Crystal  Symmetry  Case  Functional  Remark  Result
AgCuCdSiTe4  I-4  vacancy on the Si sublattice (V_Si)  r2SCAN+rVV10 with HSE06 band edges  -  number of unpaired electrons (q = +2) 0.00; number of unpaired electrons (q = 0) 0.00; number of unpaired electrons (q = -1) 1; number of unpaired electrons (q = -2) 2
AgCu2PS4  I-42m  As incorporated on the S sublattice (As_S)  r2SCAN with HSE06 band edges  -  number of unpaired electrons (q = 0) 1; number of unpaired electrons (q = -1) 0.00
NaPO3  P-1  N incorporated on the O sublattice (N_O), Wyck. 2i, x/a = 0.13, y/b = 0.91, z/c = 0.24  r2SCAN with HSE06 band edges  further charges may be stable  number of unpaired electrons (q = 0) 1; number of unpaired electrons (q = -1) 0.00
SiS2-type BeI2  -  Se incorporated on the I sublattice (Se_I)  r2SCAN+rVV10 with HSE06 band edges  -  number of unpaired electrons (q = +1) 0.00; number of unpaired electrons (q = 0) 1; number of unpaired electrons (q = -1) 0.00
BiZn2VO6  P-1  H interstitial (H_i)  r2SCAN with HSE06 band edges  -  number of unpaired electrons (q = +1) 0.00; number of unpaired electrons (q = 0) 1; number of unpaired electrons (q = -1) 0.00
DyAl3Cl12  P3112  Mg on Al's site, site 3b at 0.93 0.07 5/6  r2SCAN+rVV10 with HSE06 band edges  further charges may be stable  number of unpaired electrons (q = 0) 1; number of unpaired electrons (q = -1) 0.00
Zn4B6O13  I-43m  Ge on B's site  r2SCAN with HSE06 band edges  -  number of unpaired electrons (q = +1) 0.00; number of unpaired electrons (q = 0) 1; number of unpaired electrons (q = -1) 0.00
zinc-blende GeSi  F-43m  As interstitial (As_i)  r2SCAN with HSE06 band edges  -  number of unpaired electrons (q = +1) 0.00; number of unpaired electrons (q = 0) 1; number of unpaired electrons (q = -1) 0.00